Simulation summary

compound  space group  functional  result
TiSe5  Cmcm  r2SCAN+D4  interlayer sliding barrier 2.82 meV/Å^2; sliding barrier ΔE_slide (larger value if there are two inequivalent gaps) 2.82 meV/Å^2
VOsTe3  P21/m  r2SCAN+rVV10  interlayer sliding barrier 4.93 meV/Å^2; sliding barrier ΔE_slide (larger value if there are two inequivalent gaps) 4.93 meV/Å^2
PtTe2  P-3m1  r2SCAN+D4  interlayer sliding barrier 6.92 meV/Å^2; sliding barrier ΔE_slide (larger value if there are two inequivalent gaps) 6.92 meV/Å^2
MnSbSe4  C2/m  r2SCAN+rVV10  interlayer sliding barrier 1.58 meV/Å^2; sliding barrier ΔE_slide (larger value if there are two inequivalent gaps) 1.58 meV/Å^2
SnMnI4  C2/m  r2SCAN+U+rVV10  interlayer sliding barrier 1.13 meV/Å^2
ScSe3  Cmcm  optB86b-vdW  interlayer sliding barrier 2.71 meV/Å^2
CdI2-type HfS2  -  optB86b-vdW  interlayer sliding barrier 2.53 meV/Å^2
rhombohedral Sb2Te3  -  r2SCAN+D4  interlayer sliding barrier 2.29 meV/Å^2; sliding barrier ΔE_slide (larger value if there are two inequivalent gaps) 2.29 meV/Å^2